Task: estimate the r²SCAN+rVV10 result for ZnSn₇(SCN)₈F₈ (space group Cm).
Answer: E_f -0.65 eV atom⁻¹

Task: estimate the HSE06 result for perovskite potassium trifluorozincate (space group Pm-3m).
Answer: E_f -2.71 eV atom⁻¹